DFT results

CsRbPdS$_{2}$ [#44]; PET-MAD-S 1.6 (machine-learned potential) (remark: without LO-TO splitting); highest optical phonon frequency at Γ: 316 1/cm
Ba2LaSbO6 [C2/m], N substituting for O (4-fold site), 1 in 24; r2SCAN; cell parameter a: 10.58 angstrom; b-axis lattice constant: 6.132 angstrom; cell length c: 6.149 angstrom; average nearest-neighbor distance at the doped site: 2.044 angstrom; atomic volume change ΔΩ/Ω$_{0}$: 0.551 %
ordered Hf$_{0.5}$Zr$_{0.5}$S$_{1.25}$Te$_{0.75}$ [#6]; r²SCAN+D3(BJ)-ATM; volume per atom: 26.4 Å3/atom
CuIn$_{5}$(100) surface [#140], 10.4 Å film; PET-OMat-S (machine-learned potential); γ$_{surf}$: 0.39 J m-2
FrOsF6 [R-3], (11-20) surface, 4.0 Å film; HSE06; magnetic moment per atom: 0.38 Bohr magnetons per atom
cubic PdSe$_{2}$, calcium replacing palladium, 1 in 16; LDA; average DOS within approximately ±0.4 eV of the Fermi level: 0.549 states/eV per atom
NbV4W5 [P4/mmm], (110) surface, 6.5 Å film; HSE06; calculated VBM–CBM gap: 0.00 eV
ZrTaCoSi$_{2}$ [#119], platinum replacing cobalt, 1 in 5; PBEsol; cell parameter a: 3.796 angstrom; cell length c: 10.92 angstrom; average distance from the dopant site to its 8 nearest neighbors: 2.667 angstrom; atomic volume change ΔΩ/Ω$_{0}$: 1.378 %
ordered InP$_{0.375}$As$_{0.125}$Sb$_{0.5}$ [#6], neutral indium monovacancy (site 7 of 8), 32-atom cell, from the pure elements; OFR2 (remark: doubtful: it includes the strain energy of another functional's geometry); defect formation enthalpy ΔH$_{f}$: 3.23 eV
Mg$_{2}$Zn$_{5}$O$_{7}$ [#8], neutral oxygen monovacancy (site 5 of 7), 28-atom cell; r2SCAN; calculated width of the largest electronic gap close to E$_{F}$: 2.261 eV; calculated E$_{gap}$ (HOMO-LUMO): 2.261 eV
SnTiNb$_{2}$S$_{8}$ [#5]; BEEF-vdW; average DOS within approximately ±0.4 eV of the Fermi level: 0.438 states/eV per atom
BaMg$_{9}$Al$_{3}$ [#2], neutral aluminum monovacancy (next to 2 Al and 8 Mg), 26-atom cell; PBEsol; average DOS within approximately ±0.4 eV of the Fermi level: 0.421 states/eV per atom
In$_{3}$GaAl$_{3}$As$_{7}$ [#44], neutral arsenic monovacancy (site 2 of 7), 28-atom cell, from the pure elements; PBEsol; defect formation enthalpy ΔH$_{f}$: 3.46 eV
ordered Hg$_{0.25}$Zn$_{0.75}$Te(010) surface [#8], 8.7 Å film; PBEsol; γ$_{surf}$: 0.27 J m-2
CaPtAl [P-62m]; MS1 (remark: doubtful: it includes the strain energy of another functional's geometry); ΔH$_{f}$: -0.89 eV per atom
ordered PtS$_{0.5}$Se$_{1.5}$ [#156], antimony replacing platinum (next to 3 S and 3 Se), 1 in 8; r²SCAN+rVV10; average DOS within approximately ±0.4 eV of the Fermi level: 0.256 states/eV per atom